DFT results

Compound & Space group & Case & Theory & Result \\
\hline
hexagonal MgTa2N3 & P63/mcm & (11-21) facet & r²SCAN & surface energy 2.64 J/m² \\
trigonal AuSb4Te7 & P-3m1 & - & r2SCAN+D4 & density 6.99 g/cm³; energy above competing phases 24 meV/atom; states at Fermi level 0.28 per eV per atom \\
monoclinic CaSn3S4 & Cm & - & r2SCAN+rVV10 & volume 23.6 Å³ per atom \\
monoclinic GaAlSe3 & Cc & substitutional Cl on the Se site & the study of a defect in HSE06 (with r2SCAN+rVV10's lattice and size correction) & defect's donor level by HSE06, below the conduction-band bottom 0.73 eV; defect's acceptor level by HSE06, above the valence-band top 1.80 eV; defect's deepest level by HSE06, from the nearer band edge 0.73 eV \\
PbY2Te4 & Pnma & - & r2SCAN+rVV10 & volume 34.2 Å³ per atom \\
β-silver metavanadate & Cm & - & r²SCAN & shear modulus 18 GPa; Young's modulus 50 GPa \\
cubic CrIr3 & Pm-3m & (2 1 1) facet & r²SCAN & surface energy 3.07 J/m² \\
monoclinic Cd2InBi5 & Cm & - & r2SCAN+rVV10 & elongation of the equilibrium shape 1.1; flatness of the equilibrium shape 1.04; share of the equilibrium shape on its main form of face 27 %; mean surface energy of the equilibrium shape 0.433 J/m²; formation energy of a 5 nm particle 0.197 eV per atom; sphericity of the equilibrium shape 0.94 \\
beta-PbO2 & P42/mnm & - & r²SCAN & net moment 0.00 μB per atom \\
tetragonal Hf2AlSi2 & P4/mbm & (3 0 1) facet & r²SCAN & surface energy 1.45 J/m² \\
hexagonal Ni2SbTe2 & P63/mmc & (0001) facet, without spin polarization & r2SCAN+rVV10 & surface energy 0.24 J/m² \\
Li12Ag6In & R-3 & - & r²SCAN & shear modulus 14 GPa; Young's modulus 38 GPa \\
LiCu3TiSe4 & P-43m & - & r2SCAN+rVV10 & net moment 0.00 μB per atom \\
trigonal LiRu15B24 & P3m1 & - & r²SCAN & bulk modulus 294 GPa \\
triclinic Ag16Cu8MoP7Se32 & P1 & - & r²SCAN & shear modulus 14 GPa; Young's modulus 38 GPa \\
tetragonal CaPr2Ta2N6 & I4/mmm & - & r²SCAN & bulk modulus 149 GPa \\